formula & symmetry & functional & remark & result & lab value \\
\hline
ZrGeTe4(010) (Cmc21)/Na2PtO2(001) (Immm) junction & - & r2SCAN+rVV10 & - & work of separation 0.281 J/m²; shortest distance across 3.01 Å; interface dipole 1.35 eV & - \\
interface between Ca2La2O5 and 4H-SiC & - & r2SCAN with hybrid band edges & a learned potential made the glass & hole barrier 2.06 eV & - \\
Mo(110) (Im-3m)/Sn(100) (I41/amd) junction & - & r2SCAN+rVV10 & - & work of separation 3.24 J/m²; shortest distance across 2.77 Å; contact potential 0.593 eV & - \\
monoclinic ordered CdGeAs0.5P1.5 & C2, No. 5 & HSE06 with spin-orbit coupling where it matters, over all directions & - & mean electron effective mass 0.10 electron masses & - \\
InP(110) (F-43m) with a Zr3O(11-23) (R-3c) overlayer & - & r2SCAN+rVV10 with HSE06 band edges & this method failed a lab check: a barrier's change between two metals on one substrate & electron barrier 0.574 eV; hole barrier 0.808 eV & - \\
SnO2(110) (P42/mnm)/CdS(10-10) (P63mc) junction & - & r2SCAN+rVV10 & - & work of separation 1.23 J/m²; shortest distance across 2.18 Å; interface dipole 1.02 eV & - \\
CdCl2 on PtSSe & - & r2SCAN+rVV10 with HSE06 band edges & - & electron barrier from the lower sheet into the upper 0.347 eV & - \\
MnFe2Co3 & P4/mmm & r2SCAN & - & bulk modulus 207 GPa & - \\
chalcopyrite BeGeAs2 & - & r2SCAN & - & density 4.86 g/cm³; energy above competing phases -66 meV/atom; cohesive energy 3.60 eV/atom & - \\
Fm-3m Pd(111) on I4122 CdAs2(110) & - & r2SCAN+rVV10 & - & shortest distance across 2.31 Å; interface dipole 1.48 eV & - \\
PrN(100) (Fm-3m)/BaSnO3(100) (Pm-3m) junction & - & r2SCAN+rVV10 & - & work of separation 1.57 J/m²; shortest distance across 2.41 Å; interface dipole -1.18 eV & - \\
MgCl2 on HgI2 & - & r2SCAN+rVV10 & - & binding energy 7.43 meV/Å²; spacing 3.60 Å; interface dipole -0.0560 eV & - \\
β-In0.5Ga1.5O3/β-In0.25Ga1.75O3 interface, strained to β-Al0.5In0.5GaO3 (001) & - & a dielectric-dependent hybrid + spin-orbit coupling & this method failed a lab check: barrier for holes & hole barrier from the first layer into the second 0.0364 eV & - \\
Fm-3m Au(100) on P4/nmm NdOBr(001) & - & r2SCAN+rVV10 with HSE06 band edges & this method failed a lab check: a barrier's change between two metals on one substrate; 4f levels left out & electron barrier 2.24 eV; hole barrier 3.25 eV & - \\
AlP(110) (F-43m)/FeSi(110) (P213) junction & - & r2SCAN+rVV10 & - & work of separation 1.94 J/m²; shortest distance across 2.16 Å; interface dipole -0.670 eV & - \\
NdS2(011) (P21/c)/AlO2H(100) (Pnma) junction & - & r2SCAN+rVV10 & - & work of separation 0.648 J/m²; shortest distance across 2.05 Å; interface dipole -0.212 eV & - \\
Pnma CaSc2O4(001) on P-3m1 Ho2O2Se(0001) & - & r2SCAN+rVV10 with HSE06 band edges & 4f levels left out & valence offset (film less substrate) -2.14 eV; conduction offset (film less substrate) 0.0933 eV & - \\
RuSi/ZrO2 gate stack & - & r2SCAN & a learned potential made the glass & work function of the parted electrode 4.54 eV; unrelaxed work of separation 1.67 J/m² & - \\
chalcopyrite MgSnP2 & - & r2SCAN & - & volume 25.0 Å³ per atom & - \\
RbLuSe2(0001) (R-3m)/CuInSe2(110) (I-42d) junction, fit 2 & - & r2SCAN+rVV10 & - & work of separation 0.319 J/m²; shortest distance across 3.39 Å; interface dipole -3.03 eV & - \\
Pm-3m ScRh3(111) on P63/m Ca5P3O12F(0001) & - & r2SCAN+rVV10 & - & shortest distance across 2.12 Å; interface dipole 1.42 eV & - \\
Ag(111)–MoN(10−10) (δ-MoN type) interface & - & r2SCAN+rVV10 & - & work of separation 1.49 J/m²; work of adhesion (at most twice the metal's surface energy) 1.49 J/m²; contact angle 78.4 degrees; spacing 2.04 Å & - \\
Cu3TaTe4(110) (P-43m)/Bi2O2Se(103) (I4/mmm) junction & - & r2SCAN+rVV10 with HSE06 band edges & - & valence offset (film less substrate) 1.15 eV; conduction offset (film less substrate) 1.84 eV & - \\
Tm–BeTe(001) interface & - & r2SCAN with HSE06 band edges & this method failed a lab check: a barrier's change between two contacts on one III–V crystal; this method failed a lab check: a barrier's change between two nitrides or other such compounds on Si or Ge; 4f levels left out & electron barrier 0.857 eV; hole barrier 1.55 eV & - \\
aluminum (Al) & - & r2SCAN & - & computed band gap 0.00 eV & band gap 0 eV (a metal, no gap) \\
I222 Ag2BaSnS4(001) on F-43m ThNiSn(110) & - & r2SCAN+rVV10 & - & work of separation 1.88 J/m²; shortest distance across 2.29 Å; interface dipole 1.20 eV & - \\
CoF2(101) (P42/mnm)/Mg3Sb2(10-11) (P-3m1) junction & - & r2SCAN+rVV10 & - & work of separation 0.957 J/m²; shortest distance across 1.97 Å; interface dipole 0.808 eV & - \\
V3B4(001) (Immm)/BN(110) (F-43m) junction & - & r2SCAN+rVV10 & - & shortest distance across 1.97 Å; interface dipole -1.28 eV & - \\
A15 V3Si & Pm-3n & r2SCAN & the magnetic order is undecided & net magnetic moment 0.19 μB per atom & - \\
P63mc InN(11-20) on I-42d CuGaSe2(101) & - & r2SCAN+rVV10 with HSE06 band edges & - & valence offset (film less substrate) -0.844 eV; conduction offset (film less substrate) -1.52 eV & - \\
monolayer InSe on RuO2(110) & - & r2SCAN+rVV10 with HSE06 band edges & this method failed a lab check: a barrier's change between two contacts, against spectra & electron barrier 1.14 eV; hole barrier 1.27 eV & - \\
C2 Ni5Ge3(100) on Fm-3m BaS(100) & - & r2SCAN+rVV10 & this method failed a lab check: work of separation & work of separation 1.66 J/m² & - \\